Relaxed structures from a DFT study of interstitial O near the interface of amorphous SiO2 on amorphous InGaZnO4

They can include metastable forms and reference structures, such as a clean host or a free molecule. Learned potentials proposed many of the starting structures, and made any amorphous part.

A periodic cell (Ga40In40O301Si70Zn40), relaxed in HSE06:
491
Lattice="11 11 0 -11 11 0 0 0 26.3236" pbc="T T T"
O -6.245 10.318 0.008
O 4.744 10.319 0.028
Si -1.695 10.077 0.087
Si 9.301 10.073 0.095
O -3.385 9.967 0.169
O 7.61 9.966 0.169
O -1.252 11.548 0.404
O 9.743 11.546 0.403
O -4.291 12.894 0.403
O 6.706 12.898 0.403
O 1.545 7.488 0.513
O -6.36 14.759 0.548
O 1.543 18.497 0.536
Zn 0.431 5.799 0.584
Zn -2.167 13.149 0.581
Zn 8.833 13.149 0.579
O 4.643 14.767 0.556
Zn 0.429 16.808 0.587
O 2.161 2.503 0.719
Ga -4.734 11.156 0.711
Ga 6.266 11.159 0.714
O 2.165 13.507 0.717
O -8.864 10.46 0.818
O 2.109 10.455 0.797
In -5.606 5.802 0.925
In 5.39 5.798 0.909
O -1.475 6.04 0.991
O -1.475 17.051 1.008
O 6.655 7.447 1.114
O -4.344 7.452 1.114
O -1.012 9.043 1.16
O -1.023 20.047 1.181
In -2.376 7.592 1.884
Ga 0.909 8.719 1.907
In -2.386 18.599 1.907
Ga 0.91 19.718 1.937
Zn 2.989 3.871 1.97
Zn 2.996 14.875 1.974
O -1.964 3.204 2.181
O 1.035 4.727 2.189
In -9.104 12.01 2.2
In 1.887 12.008 2.183
O -1.959 14.215 2.176
O 1.041 15.735 2.188
O -4.964 10.778 2.471
O 6.05 10.787 2.475
O 4.306 5.396 2.658
Zn -6.402 9.386 2.736
Zn 4.606 9.391 2.705
O 4.309 16.409 2.677
O 2.678 8.465 2.829
Ga -0.327 3.601 2.86
O -8.307 8.466 2.857
Ga -0.321 14.607 2.854
O -0.057 7.482 3.083
O 0.724 10.257 3.115
O -0.063 18.494 3.115
O 0.732 21.256 3.132
O -5.017 13.837 3.176
O 5.984 13.838 3.196
O 0.42 1.996 3.307
O -7.5 10.936 3.349
O 3.488 10.934 3.312
O 0.433 13.007 3.308
O -7.887 13.529 3.434
O 3.12 13.53 3.433
Zn -3.155 13.476 3.459
Zn 7.843 13.468 3.464
Zn 3.631 6.983 3.714
O -2.842 8.549 3.657
O 8.146 8.545 3.694
Ga -5.463 15.505 3.787
Ga 5.538 15.509 3.804
Zn 3.646 17.992 3.761
O -3.997 5.611 3.927
Zn 0.783 5.904 3.894
Zn -3.608 10.293 3.851
Zn 7.364 10.29 3.908
O -3.999 16.614 3.924
Zn 0.788 16.909 3.891
In -5.973 12.2 4.005
In 5.009 12.199 3.994
Ga 2.224 9.853 4.144
O 5.112 8.188 4.204
Ga -8.774 9.86 4.175
O -2.453 11.825 4.231
O -5.871 8.209 4.264
O 8.528 11.829 4.282
O -0.663 4.522 4.49
O -0.657 15.524 4.486
In -0.37 11.602 4.635
In -0.37 0.613 4.659
In -1.056 8.168 4.781
In -1.069 19.185 4.813
O 2.402 6.141 4.926
Zn -4.171 7.397 4.859
Zn 6.802 7.387 4.866
O 2.389 17.15 4.945
O 6.049 10.845 5.248
Ga -8.439 13.207 5.174
Ga 2.553 13.207 5.167
O -4.856 10.885 5.26
In -2.605 4.946 5.378
O -9.256 11.564 5.391
O 1.747 11.554 5.378
O -6.248 15.588 5.449
In -2.611 15.923 5.356
O 4.743 15.6 5.462
O -3.718 14.147 5.571
O 7.274 14.174 5.602
O -8.358 9.018 5.72
O 2.654 9.011 5.694
O -0.405 9.826 5.723
O -2.415 6.957 5.829
O -0.381 20.832 5.756
Zn 4.919 9.286 5.919
O -6.731 12.902 5.895
O 4.261 12.913 5.898
O -2.401 17.928 5.865
Zn -5.959 9.31 5.977
O 0.184 7.012 6.1
O 0.172 18.046 6.137
O 1.86 3.57 6.234
O 1.851 14.564 6.232
O -0.881 1.867 6.311
Zn -0.127 3.668 6.309
Ga 3.137 4.984 6.275
O -0.895 12.828 6.297
Zn -0.134 14.612 6.288
Ga 3.124 15.986 6.286
In -3.078 12.246 6.352
In 7.952 12.307 6.393
Ga 1.885 7.533 6.513
Ga 1.88 18.554 6.545
Ga -5.377 14.509 6.726
Ga 5.616 14.52 6.739
O 6.134 7.915 6.882
O -4.779 7.945 6.961
O 8.19 10.398 7.192
In 1.971 10.491 7.242
O -1.561 15.707 7.247
O -1.555 4.785 7.277
In -8.993 10.504 7.261
O 2.985 6.38 7.44
O -2.823 10.488 7.403
Ga -0.992 6.625 7.505
O 2.955 17.372 7.464
Ga -0.999 17.507 7.465
Zn -0.964 9.817 7.592
O -6.748 10.155 7.57
O 4.219 10.155 7.569
Ga -6.488 11.972 7.645
Ga 4.48 11.972 7.617
O -4.869 12.835 7.605
O 6.122 12.813 7.619
Zn -0.953 21.006 7.607
O -4.425 4.904 7.676
O -4.412 15.891 7.661
Ga 7.344 8.918 7.799
Ga -3.48 8.845 7.888
O -7.009 14.907 7.898
O 3.976 14.893 7.899
O -8.239 12.288 8.141
O 2.719 12.274 8.129
O 1.589 8.623 8.168
O 1.602 19.646 8.196
O -1.79 8.121 8.259
Zn -0.643 12.652 8.34
O -2.173 18.759 8.344
Zn -0.612 1.733 8.376
Zn -5.304 6.63 8.396
Zn 5.677 6.592 8.367
O -2.524 13.197 8.437
O 8.482 13.224 8.428
Ga 2.411 3.03 8.479
O 0.301 10.974 8.455
O -10.635 11.079 8.464
Ga 2.383 14.019 8.47
Ga -3.044 4.028 8.592
Ga -3.05 14.995 8.592
O 0.553 14.251 8.741
O 0.586 3.297 8.758
O 0.353 6.18 8.789
O 0.319 17.164 8.784
O -1.424 19.735 9.114
In 2.291 6.967 9.398
Ga -4.202 12.474 9.408
Ga 6.714 12.505 9.446
In 2.277 17.982 9.413
O -6.654 7.644 9.502
O 4.356 7.632 9.485
O 6.768 9.309 9.489
O -4.153 9.138 9.592
Ga -0.217 4.704 9.679
In -6.256 9.623 9.722
In 4.689 9.632 9.708
O -5.975 11.714 9.681
O 4.958 11.749 9.697
Ga -0.221 15.665 9.671
Zn -6.167 15.084 9.831
Zn 4.807 15.106 9.819
O -2.057 4.889 9.92
O -4.38 14.295 9.927
O 6.607 14.328 9.922
O -2.055 15.842 9.91
Zn 0.916 9.646 9.996
Zn 0.892 20.648 10.002
O -7.858 14.009 10.262
O 3.104 14.022 10.254
O -4.699 6.156 10.424
O -4.691 17.142 10.418
O 3.497 5.555 10.565
O 3.495 16.564 10.57
In 8.411 9.737 10.753
O -8.132 10.136 10.771
O 2.835 10.135 10.757
O -3.332 11.712 10.831
O 7.68 11.763 10.808
In -2.651 9.681 10.904
O -0.693 10.343 10.871
O 10.376 10.458 10.904
In 3.162 12.132 11.033
O 1.399 7.993 11.09
In -7.814 12.126 11.054
O 1.396 18.993 11.101
Ga -3.061 5.856 11.206
Ga -3.057 16.799 11.201
O 0.55 4.993 11.334
Ga -6.216 6.739 11.319
Ga 4.789 6.735 11.299
O 0.54 15.958 11.325
O -1.192 2.547 11.446
Zn 2.376 4.273 11.53
O -1.216 13.49 11.454
Zn 2.374 15.289 11.534
O -2.008 7.283 11.666
O -1.977 18.174 11.694
In -3.247 13.627 11.821
In 7.777 13.69 11.798
Ga -0.35 0.958 11.906
Ga -0.398 11.884 11.874
O 1.338 1.67 12.035
O 4.751 8.488 12.041
O 1.3 12.577 12.018
O -6.242 8.484 12.071
O 5.757 13.494 12.344
In 0.147 6.916 12.358
O -5.268 13.473 12.352
In 0.133 17.894 12.351
Zn -0.4 3.859 12.645
O -3.392 4.655 12.564
Zn -0.425 14.827 12.633
O -3.392 15.6 12.562
In -8.298 8.911 12.735
In 2.713 8.914 12.739
O 7.582 9.484 12.654
O -3.423 9.48 12.814
O 4.59 5.723 13.065
O -7.364 12.127 13.121
O 3.647 12.137 13.088
O 4.585 16.708 13.074
O 2.213 6.869 13.393
O -1.053 11.03 13.437
O 2.209 17.854 13.388
O 2.486 4.187 13.464
Zn -2.481 7.896 13.534
Ga -5.235 9.193 13.539
Ga 5.788 9.211 13.479
O 9.964 11.071 13.451
Si 5.166 12.54 13.542
O 2.483 15.167 13.463
Zn -2.479 18.935 13.454
Zn 7.955 11.198 13.607
Si -5.848 12.537 13.567
O -0.751 5.51 13.662
O -0.591 8.374 13.712
O -5.043 11.128 13.698
O 5.98 11.13 13.651
O -0.716 16.476 13.674
O -0.595 19.398 13.677
O -9.614 10.122 13.769
O 1.383 10.11 13.771
Zn -3.067 11.184 13.776
Si 3.149 5.638 13.897
In -5.011 15.238 13.889
In 5.988 15.233 13.891
Si 3.139 16.622 13.9
In 1.955 2.103 14.04
O -2.748 13.084 14.016
In 1.938 13.068 14.014
O 8.257 13.097 13.973
O -0.113 2.69 14.163
Si -0.148 9.861 14.167
O -0.118 13.671 14.162
Si -0.148 20.874 14.158
O -4.311 7.773 14.419
O 6.742 7.847 14.403
O -6.897 9.218 14.529
O 4.125 9.231 14.498
O 5.174 13.544 14.777
O -5.833 13.562 14.787
Si -1.518 2.532 14.967
Si -1.511 13.537 14.987
Si -1.229 5.441 15.204
Si -1.218 16.444 15.206
O -2.324 6.633 15.442
O -2.306 17.64 15.429
O -1.901 4.011 15.527
O -4.631 5.317 15.523
O 3.447 5.648 15.484
O -1.892 15.015 15.543
O -4.638 16.378 15.481
O 3.435 16.639 15.488
Si -3.97 6.735 15.636
Si -3.944 17.78 15.609
O -0.624 10.008 15.725
O -0.627 21.002 15.718
O -8.871 13.027 16.009
O 2.134 13.012 15.982
O 0.054 5.661 16.141
Si -6.923 9.697 16.091
Si 4.095 9.702 16.064
O -1.274 1.528 16.203
O -1.26 12.533 16.224
O 0.056 16.671 16.154
O -5.602 10.6 16.301
O 5.405 10.616 16.283
O -8.23 10.528 16.518
O 2.779 10.518 16.491
O -3.088 10.767 16.493
O 7.913 10.755 16.531
Si -1.481 10.997 16.668
Si 9.517 10.992 16.661
Si 3.625 5.132 17.012
O 6.691 7.431 17.038
Si 3.609 16.121 17.017
O -4.328 7.405 17.056
O -6.76 8.462 17.104
O 4.256 8.465 17.076
Si 2.497 11.992 17.14
O 4.406 14.741 17.071
O -6.578 14.751 17.075
Si -8.502 12.005 17.164
Si -4.473 11.191 17.265
Si 6.525 11.197 17.266
O -4.664 12.79 17.414
O 6.329 12.796 17.416
O 2.127 4.978 17.631
Si 0.602 5.509 17.637
O 2.115 15.966 17.642
Si 0.596 16.511 17.649
Si -5.721 7.503 17.877
Si 5.297 7.516 17.859
Si -6.014 13.536 17.947
Si 4.973 13.53 17.947
O 4.495 6.127 17.953
O -7.182 12.424 18.021
O 3.805 12.416 18.014
O 4.475 17.115 17.963
O -1.055 10.75 18.195
O 9.971 10.754 18.183
O 1.294 11.9 18.214
O 0.56 6.996 18.283
O -9.69 11.924 18.253
O 0.563 17.998 18.296
O -0.372 4.535 18.493
O -0.383 15.541 18.504
O -4.525 10.542 18.746
O 6.445 10.559 18.752
Si -0.05 11.695 19.049
Si -0.051 0.702 19.057
O -0.895 2.062 19.283
O -5.254 8.082 19.325
O 5.751 8.09 19.313
O -0.884 13.06 19.282
O -5.632 14.098 19.423
O 5.347 14.097 19.424
O 2.59 8.107 19.604
O 2.593 19.116 19.61
Si 1.147 7.38 19.721
Si 1.153 18.385 19.732
Si -0.637 3.569 19.758
Si -0.645 14.568 19.763
Si -5.132 9.604 19.903
Si 5.862 9.608 19.906
O 4.335 9.949 20.343
O -6.657 9.961 20.331
O 3.131 4.013 20.446
O 0.161 8.393 20.502
O -10.72 11.03 20.479
O 0.303 11.026 20.465
O 3.115 14.993 20.468
O 0.168 19.396 20.516
O 1.341 6.026 20.565
O 1.355 17.032 20.575
O 0.666 3.514 20.699
O -1.876 4.099 20.679
O 0.65 14.525 20.715
Si -6.29 14.843 20.674
Si 4.698 14.843 20.678
O -1.893 15.083 20.679
O 5.278 5.348 20.881
Si -7.67 8.83 20.867
Si 3.325 8.812 20.868
O 5.248 16.356 20.874
Si 1.782 4.579 21.096
Si 1.773 15.581 21.112
Si 0.612 9.715 21.335
O -4.279 9.769 21.255
O 6.718 9.774 21.256
Si 0.613 20.723 21.344
O 4.043 7.64 21.74
O -6.952 7.662 21.745
O -8.816 9.585 21.719
O 2.178 9.559 21.724
O -6.036 13.991 22.022
O 4.972 13.999 22.026
Si -5.995 6.406 22.074
Si 5.015 6.398 22.077
Si -2.175 3.962 22.261
Si -2.186 14.953 22.263
O -4.529 6.953 22.424
O 6.47 6.968 22.433
O -3.461 14.013 22.527
O 7.547 14.026 22.523
O 1.925 4.733 22.69
O -0.177 9.812 22.718
O 1.91 15.742 22.706
O -0.167 20.806 22.735
O -2.107 8.035 22.832
Si -4.247 10.355 22.778
Si 6.757 10.359 22.78
O -2.098 19.027 22.838
O -4.928 11.818 22.88
O 6.088 11.827 22.884
O -0.847 3.425 23.003
O -2.462 5.409 22.983
Si -4.891 13.415 22.993
Si 6.12 13.425 22.995
O -0.855 14.425 23.008
O -2.475 16.403 22.976
O -2.668 10.6 23.089
O 8.339 10.59 23.092
Si -3.147 6.872 23.205
Si -3.144 17.869 23.208
O 4.374 5.561 23.337
O 4.361 16.576 23.337
Si -1.572 9.467 23.401
Si 9.434 9.459 23.411
O -4.899 9.352 23.838
O 6.096 9.365 23.844
Si 2.923 5.062 23.897
Si 2.917 16.07 23.907
O -5.218 13.88 24.512
O 5.79 13.892 24.514
Si -0.442 3.455 24.573
Si -0.447 14.461 24.575
O 2.37 6.345 24.732
O 0.723 2.371 24.83
O 2.958 3.697 24.782
O -3.416 6.908 24.813
O 0.724 13.381 24.83
O 2.965 14.699 24.783
O 2.364 17.343 24.757
O -3.413 17.904 24.816
O -1.32 9.407 24.985
O -1.32 20.396 24.997
O -8.182 9.088 25.086
O 2.824 9.088 25.074
O -8.033 11.926 25.104
O 2.968 11.928 25.102
O -0.12 4.945 25.165
O -0.127 15.953 25.17
O -1.873 3.189 25.325
O -1.874 14.193 25.332
Si 2.236 2.372 25.424
Si 2.237 13.375 25.422
In -2.308 5.273 25.639
In -4.809 8.444 25.627
In 6.197 8.443 25.626
Si 2.748 7.582 25.709
In -2.308 16.277 25.658
Si 2.746 18.585 25.728
Si -7.849 10.488 25.884
Si 3.145 10.486 25.879
Si -5.057 14.212 26.083
Si 5.945 14.219 26.086
O -6.701 7.293 26.207
O 4.302 7.29 26.192
O -4.129 4.556 26.32
O -4.133 15.55 26.315

A periodic cell (Ga40In40O301Si70Zn40, charge -1, net moment 1 μB), relaxed in HSE06:
491
Lattice="11 11 0 -11 11 0 0 0 26.3236" pbc="T T T"
O -4.122 4.56 0.004
O 4.744 10.333 0.046
O 7.614 9.974 0.146
Si -1.691 10.092 0.082
Si 9.306 10.074 0.073
O -3.38 9.976 0.168
O 9.748 11.55 0.365
O -1.258 11.568 0.384
O -4.289 12.909 0.398
O 6.717 12.906 0.406
O 1.564 7.495 0.512
O -6.357 14.773 0.55
O 1.557 18.509 0.543
Zn -2.149 2.152 0.585
Zn 0.451 5.809 0.59
Zn -2.164 13.169 0.621
O 4.649 14.776 0.565
Zn 0.438 16.819 0.607
O 2.177 2.507 0.724
Ga -4.723 11.17 0.714
Ga 6.279 11.166 0.718
O 2.177 13.52 0.733
O -8.834 10.47 0.817
O 2.098 10.461 0.8
In -5.59 5.81 0.939
In 5.407 5.809 0.917
O -1.453 6.06 0.996
O -1.466 17.061 1.022
O 6.686 7.45 1.118
O -4.314 7.452 1.113
O -0.996 9.067 1.157
O -1.016 20.056 1.164
In -2.346 7.611 1.898
Ga 0.933 8.744 1.907
In -2.356 18.613 1.938
Ga 0.931 19.736 1.947
Zn 3.017 3.883 1.979
Zn 3.002 14.893 1.998
O -1.929 3.221 2.171
O 1.066 4.744 2.19
In -9.072 12.017 2.209
In 1.899 12.023 2.196
O -1.95 14.23 2.209
O 1.052 15.755 2.21
O -4.949 10.796 2.473
O 6.089 10.801 2.479
O 4.349 5.412 2.674
Zn 4.648 9.416 2.723
O 4.325 16.418 2.688
O 2.693 8.484 2.827
Zn -6.387 9.407 2.768
Ga -0.297 3.618 2.866
O -8.308 8.483 2.876
Ga -0.315 14.635 2.89
O -0.047 7.51 3.083
O -10.24 10.294 3.108
O 0.746 10.28 3.128
O -0.064 18.517 3.119
O -4.986 13.864 3.199
O 6.007 13.865 3.191
O 0.465 2.023 3.321
O 3.51 10.957 3.294
O 0.448 13.03 3.311
O -7.485 10.947 3.368
O -7.843 13.545 3.438
Zn -3.121 13.526 3.542
O 3.146 13.549 3.455
Zn 7.866 13.491 3.456
Zn 3.654 7.004 3.711
O -2.825 8.569 3.664
O 8.176 8.566 3.72
Ga -5.413 15.538 3.812
Ga 5.559 15.527 3.82
Zn 3.656 18.007 3.757
O -3.968 5.617 3.934
Zn 0.796 5.931 3.9
Zn -3.592 10.315 3.865
Zn 7.401 10.323 3.947
Zn 0.787 16.937 3.921
In -5.951 12.222 4.016
In 5.027 12.228 3.989
O -3.956 16.655 3.986
Ga 2.255 9.871 4.143
O 5.127 8.205 4.203
Ga -8.78 9.883 4.202
O 8.572 11.863 4.25
O -5.848 8.201 4.252
O -2.425 11.834 4.267
O -0.642 4.548 4.484
O -0.654 15.567 4.514
In -0.343 0.634 4.662
In -0.331 11.63 4.656
In -1.043 8.194 4.793
In -1.042 19.211 4.844
O 2.428 6.157 4.92
Zn -4.151 7.403 4.863
Zn 6.824 7.439 4.896
O 2.408 17.17 4.949
O 6.036 10.87 5.229
Ga -8.402 13.241 5.179
Ga 2.594 13.232 5.197
O -4.865 10.874 5.252
In -2.591 4.948 5.403
O -9.205 11.597 5.406
O 1.794 11.575 5.386
O -6.207 15.603 5.468
O 4.777 15.625 5.482
In -2.597 15.987 5.465
O -3.653 14.164 5.571
O 7.29 14.17 5.601
O -8.294 9.021 5.726
O 2.679 9.03 5.691
O -0.386 9.851 5.737
O -0.159 20.82 5.693
O -2.399 6.967 5.835
Zn 4.957 9.318 5.933
O -6.704 12.924 5.924
O 4.314 12.955 5.924
Zn -5.963 9.306 5.971
O -2.374 18.005 5.955
O 0.198 7.022 6.088
O 1.911 3.602 6.241
O 1.887 14.596 6.234
O 0.191 18.044 6.165
O -0.833 1.912 6.29
Zn -0.075 3.712 6.307
Ga 3.183 5.018 6.285
O -0.826 12.889 6.295
Zn -0.098 14.698 6.325
Ga 3.154 16.008 6.29
In -3.011 12.268 6.375
In 7.998 12.336 6.406
Ga 1.898 7.551 6.494
Ga 1.896 18.567 6.537
O 8.36 10.367 6.842
Ga -5.347 14.514 6.751
Ga 5.631 14.493 6.752
O 6.229 8.018 6.859
O -4.772 7.94 6.96
O -1.524 4.774 7.273
In -8.945 10.522 7.26
In 2.019 10.511 7.252
O -1.504 15.806 7.323
O 2.986 6.411 7.436
O -2.806 10.489 7.407
Ga -0.974 6.622 7.506
O 2.951 17.379 7.473
Zn -0.862 20.897 7.54
Zn -0.935 9.829 7.615
O -6.738 10.168 7.572
O 4.23 10.178 7.578
O -4.818 12.826 7.596
O -4.326 15.878 7.634
Ga -1.016 17.693 7.562
O -4.384 4.871 7.678
Ga 7.524 8.996 7.711
Ga -6.45 11.981 7.666
Ga 4.536 11.987 7.656
O 6.184 12.782 7.667
Ga -3.46 8.838 7.875
O -6.946 14.941 7.924
O 4.021 14.914 7.928
O 2.769 12.301 8.139
O 1.599 8.639 8.153
O -8.2 12.308 8.229
O 1.608 19.658 8.203
Zn -0.543 1.734 8.319
O -1.768 8.127 8.252
Zn -0.562 12.681 8.329
O -1.776 19.281 8.328
Zn -5.281 6.6 8.391
Zn 5.886 6.654 8.363
O -10.625 11.049 8.426
O -2.452 13.174 8.408
Ga 2.472 3.084 8.5
O 0.345 10.993 8.451
O 8.539 13.151 8.46
Ga 2.441 14.042 8.505
Ga -3.047 3.952 8.623
Ga -2.976 14.975 8.585
O 0.633 3.307 8.738
O 0.612 14.297 8.739
O 0.35 6.181 8.785
O 0.304 17.249 8.875
O 6.934 9.841 9.271
In 2.288 7.016 9.377
Ga -4.134 12.426 9.397
In 2.299 17.984 9.424
O -6.636 7.628 9.493
O 4.5 7.635 9.476
Ga 6.82 12.326 9.548
O -4.127 9.104 9.587
O -3.526 18.134 9.562
Ga -0.216 4.69 9.67
In -6.216 9.601 9.714
In 4.78 9.633 9.68
O -5.925 11.691 9.661
Ga -0.189 15.692 9.677
O 4.995 11.741 9.766
O -2.068 4.893 9.908
O -4.293 14.235 9.89
O 6.65 14.242 9.92
Zn -6.064 15.127 9.896
Zn 4.871 15.059 9.859
Zn 0.95 9.675 10.005
O -2.01 15.744 9.969
Zn 0.941 20.639 9.977
O 3.151 14.013 10.286
O -7.796 14.07 10.289
O -4.722 6.104 10.405
O 3.333 5.668 10.578
In 8.449 9.024 10.585
O 3.483 16.564 10.586
O -8.107 10.1 10.726
O 2.867 10.123 10.728
O 10.196 10.204 10.657
O -4.94 16.737 10.659
O -3.294 11.675 10.844
In -2.617 9.621 10.911
O -0.679 10.337 10.852
In -7.841 12.12 10.908
O 7.79 11.849 11.042
O 1.38 8.024 11.091
In 3.195 12.11 11.051
Ga -3.089 16.799 11.106
O 1.415 19.003 11.138
Ga -3.06 5.894 11.178
O -1.127 2.58 11.334
O 0.541 4.992 11.31
Ga -6.219 6.721 11.322
O 0.568 15.939 11.347
Ga 4.669 6.716 11.35
O -1.201 13.468 11.45
Ga -0.562 0.824 11.577
Zn 2.398 4.304 11.558
O -2.031 7.335 11.636
Zn 2.401 15.267 11.559
O -1.919 18.153 11.678
O 1.22 1.344 11.826
In -3.232 13.654 11.789
In 7.829 13.833 11.785
Ga -0.393 11.868 11.866
O 1.312 12.554 12.012
O -6.24 8.47 12.067
O 4.703 8.458 12.052
O -5.27 13.493 12.286
In 0.161 6.894 12.351
O 7.479 9.283 12.442
O 5.748 13.553 12.368
In 0.197 17.845 12.385
Zn -0.212 3.766 12.643
O -3.419 4.75 12.577
Zn -0.452 14.817 12.626
O -3.331 15.624 12.562
In -8.295 8.933 12.715
In 2.683 8.917 12.74
O -3.44 9.466 12.816
Zn 7.876 11.189 12.965
O -7.39 12.124 12.985
O 4.49 5.699 13.09
O 3.657 12.149 13.107
O 4.579 16.712 13.089
O 9.897 10.99 13.213
O 2.154 6.902 13.421
O -1.073 11.016 13.418
O 2.214 17.874 13.423
O 2.333 4.21 13.455
Zn -2.494 7.889 13.547
Ga -5.246 9.204 13.529
Ga 5.772 9.181 13.459
O 5.982 11.089 13.531
Si 5.195 12.527 13.535
Si -5.89 12.56 13.488
O 2.483 15.175 13.491
Zn -2.478 18.933 13.476
O -0.727 5.454 13.615
O -5.089 11.141 13.64
O -0.573 19.383 13.642
O -0.602 8.363 13.697
Zn -3.104 11.207 13.685
O -0.709 16.464 13.687
O 1.361 10.122 13.779
O -9.659 10.214 13.786
O 8.23 13.043 13.838
In -5.038 15.261 13.815
Si 3.036 5.611 13.907
In -9.269 12.509 13.907
In 5.973 15.201 13.899
Si 3.142 16.628 13.921
In 1.929 13.048 14.008
O -2.756 13.078 13.994
O -0.133 2.539 14.118
Si -0.234 20.898 14.061
Si -0.172 9.851 14.156
O -0.126 13.66 14.16
O -4.345 7.803 14.463
O 6.768 7.902 14.46
O -6.942 9.24 14.502
O 4.109 9.23 14.49
O -5.845 13.571 14.715
O 5.229 13.478 14.812
Si -1.583 2.459 14.861
Si -1.526 13.519 14.973
Si -1.249 5.383 15.135
Si -1.229 16.42 15.211
O -1.937 3.955 15.408
O -2.346 6.586 15.354
O -4.664 16.389 15.423
O -2.311 17.624 15.43
O -4.672 5.312 15.518
O 3.36 5.66 15.493
O -1.906 14.994 15.543
O 3.428 16.653 15.511
Si -3.981 6.716 15.625
Si -3.952 17.772 15.617
O -0.732 21.044 15.6
O -0.662 9.989 15.713
O -8.843 12.833 15.828
O 2.127 12.998 15.977
O -0.009 5.6 16.134
Si -6.93 9.652 16.086
Si 4.08 9.7 16.052
O -1.399 1.516 16.157
O -1.286 12.515 16.214
O 0.045 16.64 16.164
O -5.631 10.59 16.281
O 5.364 10.652 16.255
O 2.754 10.495 16.502
O -3.117 10.749 16.509
O -8.253 10.408 16.595
O 7.861 10.681 16.617
Si 9.441 10.983 16.619
Si -1.511 10.98 16.658
Si 3.566 5.121 17
O -6.698 8.388 17.042
O -6.614 14.751 17.041
Si 3.609 16.115 17.03
O -4.27 7.335 17.089
O 6.683 7.36 17.074
O 4.276 8.468 17.064
Si -8.518 11.946 17.098
Si 2.484 11.977 17.135
O 4.389 14.725 17.065
Si -4.506 11.189 17.249
Si 6.475 11.186 17.275
O -4.695 12.789 17.381
O 6.317 12.788 17.438
O 2.076 4.93 17.637
Si 0.549 5.458 17.623
O 2.116 15.965 17.66
Si 0.588 16.485 17.657
O 4.431 6.118 17.948
Si -5.68 7.459 17.876
Si 5.273 7.486 17.861
Si -6.053 13.53 17.903
Si 4.955 13.518 17.947
O -7.213 12.411 17.953
O 3.785 12.406 18.017
O 4.492 17.085 17.989
O 10.003 10.728 18.106
O -1.07 10.734 18.183
O 1.276 11.899 18.206
O -9.716 11.99 18.179
O 0.505 6.948 18.271
O 0.531 17.972 18.302
O -0.415 4.487 18.492
O -0.378 15.504 18.515
O -4.578 10.555 18.738
O 6.341 10.553 18.76
Si -0.051 0.685 18.996
Si -0.063 11.672 19.039
O -0.924 2.016 19.287
O -5.252 8.079 19.318
O 5.712 8.064 19.322
O -0.896 13.032 19.301
O -5.686 14.073 19.392
O 5.322 14.091 19.425
O 2.538 8.058 19.595
O 2.565 19.088 19.607
Si 1.09 7.341 19.707
Si 1.123 18.36 19.735
Si -0.659 3.523 19.761
Si -0.646 14.539 19.778
Si -5.16 9.604 19.895
Si 5.798 9.586 19.911
O -6.691 9.939 20.319
O 4.271 9.908 20.352
O -10.675 10.993 20.398
O 0.305 10.991 20.446
O 3.114 4.025 20.46
O 0.107 8.365 20.482
O 3.106 14.998 20.49
O 0.137 19.37 20.518
O 1.274 5.996 20.57
O 1.322 17.011 20.586
O 0.653 3.475 20.695
O -1.892 4.056 20.686
O 0.646 14.497 20.736
Si -6.306 14.824 20.658
Si 4.689 14.837 20.684
O -1.893 15.061 20.69
O 5.294 5.317 20.866
Si -7.695 8.804 20.861
Si 3.278 8.753 20.861
O 5.253 16.346 20.875
Si 1.749 4.56 21.102
Si 1.757 15.568 21.131
O -4.311 9.777 21.248
Si 0.579 9.677 21.32
O 6.661 9.767 21.259
Si 0.596 20.71 21.316
O -6.965 7.644 21.736
O 4.015 7.585 21.719
O -8.842 9.548 21.722
O 2.133 9.483 21.733
O -6.04 13.967 22.001
O 4.97 13.997 22.033
Si -6 6.396 22.073
Si 5.011 6.364 22.061
Si -2.183 3.942 22.27
Si -2.191 14.945 22.273
O -4.539 6.951 22.426
O 6.455 6.953 22.43
O -3.468 14.007 22.537
O 7.545 13.999 22.544
O 1.899 4.726 22.696
O -0.206 9.805 22.702
O 1.896 15.743 22.724
O -0.212 20.845 22.686
O -2.119 8.025 22.832
Si -4.267 10.348 22.777
Si 6.715 10.348 22.783
O -2.114 19.028 22.818
O -4.944 11.812 22.895
O 6.051 11.819 22.902
O -0.847 3.424 23.011
O -2.476 5.397 22.968
Si -4.903 13.41 22.994
Si 6.108 13.417 23.009
O -0.865 14.422 23.029
O -2.479 16.402 22.965
O -2.687 10.591 23.081
O 8.298 10.583 23.086
Si -3.156 6.859 23.205
Si -3.153 17.865 23.198
O 4.368 5.525 23.316
O 4.356 16.567 23.334
Si -1.592 9.46 23.398
Si 9.41 9.465 23.388
O -4.908 9.337 23.835
O 6.064 9.349 23.846
Si 2.913 5.058 23.891
Si 2.913 16.073 23.916
O -5.235 13.886 24.509
O 5.782 13.896 24.524
Si -0.439 3.463 24.58
Si -0.447 14.471 24.596
O 2.386 6.355 24.721
O 0.723 2.375 24.841
O 2.954 3.7 24.784
O -3.417 6.896 24.812
O 2.967 14.704 24.794
O 2.374 17.352 24.765
O -3.407 17.908 24.808
O 0.726 13.392 24.851
O -1.328 9.411 24.98
O -1.32 20.397 24.971
O -8.166 9.093 25.085
O 2.838 9.096 25.08
O -8.027 11.932 25.096
O 2.968 11.936 25.116
O -0.111 4.954 25.168
O -0.122 15.967 25.179
O -1.87 3.202 25.332
Si 2.238 2.373 25.43
Si 2.241 13.383 25.439
O -1.869 14.21 25.362
In -4.798 8.45 25.636
In 6.21 8.444 25.634
In -2.299 5.281 25.661
Si 2.764 7.587 25.708
In -2.301 16.295 25.673
Si 2.759 18.593 25.737
Si -7.83 10.496 25.879
Si 3.149 10.493 25.893
Si -5.058 14.222 26.079
Si 5.95 14.226 26.096
O -6.689 7.3 26.218
O 4.318 7.293 26.19
O -6.224 10.332 26.315
O -4.133 15.562 26.3
